Computed values

formula; symmetry; system; theory; remark; electron effective mass [m₀]
AgK₅O₂Se; P4/mmm; -; r2SCAN meta-GGA; doubtful; 1.15
MnBa₂P₂O₈; C2/m; +1.6% (001) biaxial strain, out-of-plane dimension fixed; HISS; -; 0.82